Calculated properties

r²SCAN on HSE06 geometries gives Br on the O site (Br_O) in β-Ga2O3 [C2/m, No. 12] (+2 charge state, spin-1/2, at the O site with 3 Ga neighbors at an average distance of 1.91 Å, near-C1 symmetry) (remark: this charge is never the stable one) a net unpaired spin on all bromine atoms combined of 0.25 electrons, a net unpaired spin on all gallium atoms combined of -0.01 electrons and a net unpaired spin on all oxygen atoms combined of 0.75 electrons.